First-principles data

ScNi₄As₂ (scandium nickel arsenide) in P4₂/mnm, #136 | r2SCAN meta-GGA | reflectivity at 450 nm 45 % | reflectivity at 550 nm 45 % | reflectivity at 633 nm 49 % | reflectivity at 650 nm 51 %